Simulation summary

According to PBEsol, CaSrZr2O6 (space group P4/mmm) has a V/N of 14.0 A^3/atom.
According to PET-OMAD-S (machine-learned potential), WMoAl10 (space group P312) (-0.5% strain applied along the [11-20] axis) has an E(ε) − E(0) of 0.250 meV per atom and a uniaxial stress σ (positive in tension) of -1.064 GPa.
According to MACE-MPA-0 (machine-learned potential), MoAl (space group P-6m2) has a V/N of 15.5 A^3/atom.
According to MACE-MPA-0 (machine-learned potential), cubic Sr2MgWO6 has a total-energy difference E − E_P4/mbm of -145.8 meV per atom.